## NiSnCl6 (nickel hexachlorostannate) in R-3, rhombohedral
r²SCAN results
volume per atom: 22.4 Å^3/atom

## NaLi3Au4Br8 in R-3m, rhombohedral, biaxially strained by -1.2% in the (0001) plane
HSE06 results
theoretical band gap: 3.92 eV

## KZnCoH6 in P312, trigonal, at the lattice parameters of RbZnCoH6
PBEsol results
incompressibility: 32 GPa

## Ga2B2N3P in R3m, rhombohedral
r²SCAN+rVV10 results
N(E) within ~0.2 eV of E_F: 0.147 states/eV per atom

## RuCuF6 in P-31c
r²SCAN results
volume per atom: 11.9 Å^3/atom

## Mg2Cd2ZnSe5 in Imm2, orthorhombic
PBEsol results
volume per atom: 26.2 Å^3/atom

## RbPrSe2 in R-3m, rhombohedral, P = 2 GPa
LDA (VWN) results
⟨v_F⟩: 0.274 10⁵ m/s
spin polarization P close to the Fermi level: 100 %
highest spin magnetic moment among all atomic sites: 2.028 μ_B

## PbVNO2 in P4/mmm, tetragonal
CHGNet 0.3.0 (machine-learned potential) results
remark: without LO-TO splitting
maximum zone-center phonon frequency (no LO-TO splitting): 438 1/cm